DFT results

(010)-oriented Al₃As₂Sb surface (Pmn2₁), 12.4 Å film / LDA / ionization potential (IP) 5.20 eV
SnSi₄C₃Ge₂ (Imm2) / rev-vdW-DF2 / mean atomic volume 16.2 Å3/atom
KMnSbI₆ (P312) / PBEsol / E_f -0.79 eV atom⁻¹
(110)-oriented NaPSe₃ surface (C2/m), 12.0 Å film / revTPSS / CBM depth below vacuum 4.06 eV